DFT results

CaF6Sn (P312), pressurized to 16 GPa
functional: DFT (r2SCAN)
lattice constant a: 4.694 Å
lattice constant c: 5.011 Å
density: 4.738 g/cm³
mean distance to the nearest neighbour: 1.965 Å
shortest distance from F to its first shell of neighbours: 1.938 Å
longest distance from F to its first shell of neighbours: 1.938 Å

CoNiCuSn2 (P3m1), -2% biaxial strain in the (11-20) plane
functional: DFT (r2SCAN)
lattice constant a: 4.131 Å
lattice constant c: 5.045 Å
density: 9.159 g/cm³
mean distance to the nearest neighbour: 2.473 Å
shortest distance from Cu to its first shell of neighbours: 2.518 Å
longest distance from Cu to its first shell of neighbours: 2.900 Å

ordered W0.75Mo0.25S0.75Se1.25 (P3m1), pressurized to 3 GPa
functional: r2SCAN+D3(BJ)
lattice constant a: 3.220 Å
lattice constant c: 24.74 Å
density: 8.513 g/cm³
mean distance to the nearest neighbour: 2.457 Å
shortest distance from W to its first shell of neighbours: 2.404 Å
longest distance from W to its first shell of neighbours: 2.515 Å

wurtzite cadmium sulfide (P6_3mc), +1.5% (11-20) biaxial strain
functional: DFT (r2SCAN)
lattice constant a: 4.198 Å
lattice constant c: 6.875 Å
density: 4.648 g/cm³
mean distance to the nearest neighbour: 2.556 Å
shortest distance from Cd to its first shell of neighbours: 2.556 Å
longest distance from Cd to its first shell of neighbours: 2.567 Å
experiment: unstrained CdS (P63mc): density = 4.82 g/cm³ (300 K); unstrained CdS (wurtzite, P63mc): a = 4.137, c = 6.717 Å